First-principles data

orthorhombic barium orthosilicate (Pnma), Bi_Si, 1/4 substitution
functional: optB88-vdW
total spin magnetic moment of the cell: 0.999 Bohr magnetons
largest atomic spin magnetic moment: 0.264 Bohr magnetons

Mo5B2P (Fmmm)
functional: r2SCAN-L
N(E) within ~0.4 eV of EF: 0.656 states/eV per atom

HfTi2SiO8 (Imm2)
functional: LAK
electron effective mass: 1.93 m_0

Al2BP2As (P3m1), Sb_As (next to 4 Al), 1/8 substitution
functional: DFT-PBEsol
ΔE_sub: 1.5 eV

LuTeH (P-6m2)
functional: r2SCAN+D3(BJ)-ATM+SOC
E_form: -1.2 eV atom⁻¹

Ca3Pt6PdB2 (C2/m), neutral V_Pt (12-fold site), 36-atom supercell, referenced to the pure elements
functional: DFT-HSE06
remark: doubtful: it includes the strain energy of another functional's geometry
E_form: 2.6 eV

Au5Ag4In6 (Cm), Zn_Ag (site 3 of 4), 1/12 substitution
functional: HSEsol
N(E) within ~0.4 eV of EF: 0.306 states/eV per atom

BaPdO3 (C2/m)
functional: DFT-HSE06
remark: doubtful
reciprocal of the direction-averaged inverse hole effective mass: 2.436 m_0